DFT results

Calculations on the band of the antisymmetric Si-C stretch of CH3 bonded to Mo and Si (one mode per cell) at the reacting site after the step SiHMe3 → SiMe3* + H* on adsorbate-free Mo(110) (cell area 1.1 nm²) with PBEsol (remark: such values missed their lab check in r2SCAN+rVV10; the product may have lower forms) yield a band position (harmonic approximation) of 634 cm^-1.